First-principles data

AlSc₂N₃ (Immm), at 5 GPa | DFT-PBEsol | lowest zone-center optical phonon frequency (negative if imaginary): 163.2 cm-1 | lattice thermal conductivity at 300 K, averaged over x, y and z: 17.68 W/(m K) | isotropic average of the lattice thermal conductivity tensor at 300 K in the absence of isotopic disorder: 17.69 W/(m K)
Hg₂Mg₂SSe₃ (P3m1), biaxial ε_∥ = -2%, (101̄0) plane | DFT-r2SCAN | lowest zone-center optical phonon frequency (negative if imaginary): 15.27 cm-1
Mg₂C₃ (Pnnm), biaxial ε_∥ = -3.6%, (001) plane | DFT-r2SCAN | lowest zone-center optical phonon frequency (negative if imaginary): 107.8 cm-1 | mean high-frequency relative permittivity: 5.218 | n_avg (long-wavelength limit, mean over directions): 2.284
half-Heusler PtTiGe, [001] axis strained by +2%, remaining dimensions unchanged | DFT-PBEsol | lowest zone-center optical phonon frequency (negative if imaginary): 189.5 cm-1
TlCaO₆I (P312) | PBEsol+D3 | lowest zone-center optical phonon frequency (negative if imaginary): 37.98 cm-1
SnGeSi (C2/m), biaxial ε_∥ = -2.4%, (100) plane | PET-OMAD-S (machine-learned potential) | lowest zone-center optical phonon frequency (negative if imaginary): 48.51 cm-1
Cs4Li4Te3Se (I4mm) | DFT-r2SCAN | lowest zone-center optical phonon frequency (negative if imaginary): 43.93 cm-1 | mean high-frequency relative permittivity: 4.212 | n_avg (long-wavelength limit, mean over directions): 2.052 | birefringence (n_e − n_o): -0.083
Cu₂LaSiAs (I4mm) | PET-OMAD-S (machine-learned potential) | lowest zone-center optical phonon frequency (negative if imaginary): -40.50 cm-1
Sc3Ir2In (P4/mmm) | DFT-HSE06 | lowest zone-center optical phonon frequency (negative if imaginary): 69.78 cm-1
K4ZnSb2 (R-3m), +2% biaxial strain in the (10-10) plane | vdW-DF2 | lowest zone-center optical phonon frequency (negative if imaginary): 24.81 cm-1
Cu2ZnGeTe4 (I-42m) | BEEF-vdW | lowest zone-center optical phonon frequency (negative if imaginary): 47.92 cm-1
Ir₂CoScB₂ (Cccm), biaxial ε_∥ = +1%, (010) plane | PET-OMat-S (machine-learned potential) | lowest zone-center optical phonon frequency (negative if imaginary): 33.23 cm-1